Simulation summary

Crystal  Method  Remark  Result
VH2(111) with an In(101) overlayer  r²SCAN+rVV10  -  work of interfacial separation 1.16 J/m^2; minimum interfacial distance 2.13 Å; work function of In minus that of VH2 -0.544 eV
Pnma GeSe(100) on Fm-3m PbTe(100)  r²SCAN+rVV10  -  work of interfacial separation 0.442 J/m^2; minimum interfacial distance 3.26 Å; interfacial dipole shift 0.311 eV
Nb3Sn(100) with an Al(100) overlayer, fit 3  r²SCAN+rVV10  -  work of interfacial separation 3.76 J/m^2; minimum interfacial distance 2.69 Å; work function of Al minus that of Nb3Sn 0.722 eV
Co(0001) in contact with AlF3(11−20)  r²SCAN+rVV10  this method failed a lab check: a work of adhesion's change between two substrates  work of separation (WoS) 0.290 J/m^2; work of adhesion (capped at twice the metal surface energy) 0.286 J/m^2; θ_c 153 deg
Sb2Te2Se(0001) with a MgSiN2(010) overlayer  r²SCAN+rVV10  -  work of interfacial separation 0.392 J/m^2; minimum interfacial distance 2.99 Å; interfacial dipole shift 0.125 eV
BaSrTi2O6(110) [perovskite (100)] with a HfSiS(001) overlayer  r²SCAN+rVV10  this method failed a lab check: work of separation  work of interfacial separation 0.441 J/m^2
Gd2Sn2O7(110) with a Cu(100) overlayer  r²SCAN+rVV10  this method failed a lab check: work of separation  work of interfacial separation 0.999 J/m^2
I4/mcm Ta5Si3(110) on R-3m RbPrSe2(10-11)  r²SCAN+rVV10  this method failed a lab check: work of separation  work of interfacial separation 1.25 J/m^2
K2PtS2(011) with a ZnSe(100) overlayer  r²SCAN+rVV10  -  work of interfacial separation 0.781 J/m^2; minimum interfacial distance 2.38 Å; interfacial dipole shift 2.48 eV
RbBr(100) with a Bi2OS2(001) overlayer  r²SCAN+rVV10  -  work of interfacial separation 0.241 J/m^2; minimum interfacial distance 3.42 Å; interfacial dipole shift 0.520 eV
Ru(0001) with a B13C2(0001) overlayer  r²SCAN+rVV10  -  work of interfacial separation 4.67 J/m^2; minimum interfacial distance 2.06 Å; work function of B13C2 minus that of Ru -0.00873 eV
MoB(001) with a Li(100) overlayer  r²SCAN+rVV10  -  work of interfacial separation 2.06 J/m^2; minimum interfacial distance 2.23 Å; work function of Li minus that of MoB -1.62 eV
R-3m Th3N4(0001) on Fm-3m Mg2Si(111)  r²SCAN+rVV10  -  work of interfacial separation 1.01 J/m^2; minimum interfacial distance 2.13 Å; interfacial dipole shift 0.000697 eV
BP(110) with a SrTiO3(110) overlayer  r²SCAN+rVV10  -  work of interfacial separation 1.49 J/m^2; minimum interfacial distance 1.44 Å; interfacial dipole shift -1.73 eV
C2/c Nb2O5(100) on I4/mmm RbAgO(110), fit 2  r²SCAN+rVV10  -  work of interfacial separation 1.13 J/m^2; minimum interfacial distance 2.14 Å; interfacial dipole shift 4.42 eV
As2Te3(001) with a Ba2ZnAs2(110) overlayer  r²SCAN+rVV10  -  work of interfacial separation 0.697 J/m^2; minimum interfacial distance 2.35 Å; interfacial dipole shift -1.96 eV